First-principles data

LiAgTe in F-43m, (110) slab, film 6.9 angstroms in thickness | HSE06@PBE | E_vac − E_CBM: 3.43 eV
tetragonal ZrOS in P4/nmm, (100) surface, 5.4 Å film | DFT (PBE) | E_vac − E_CBM: 4.04 eV
Mg2ZnO3 in P-3m1, (10-10) slab, film 10.4 angstroms in thickness | DFT (PBEsol) | E_vac − E_CBM: 3.89 eV
MgSiO3 in C2/m, (100) surface, 12.6 Å film | DFT (PBE) | E_vac − E_CBM: 3.25 eV
stibnite antimony trisulfide in Pnma, ultrathin sheet, 1 ML | PBE+D3(BJ) | E_vac − E_CBM: 4.20 eV
TiSnS4 in Imma, (110) slab, film 7.6 angstroms in thickness | DFT (r2SCAN) | E_vac − E_CBM: 5.60 eV
M'-yttrium tantalate in P2/c, (010) slab, film 5.4 angstroms in thickness | HSE06@PBE | E_vac − E_CBM: 2.26 eV
hexagonal zinc sulfide, (10-10) slab, film 6.6 angstroms in thickness | WC | E_vac − E_CBM: 3.36 eV; vs observed: ZnS (phase not stated): electron affinity = 3.9 eV (300 K)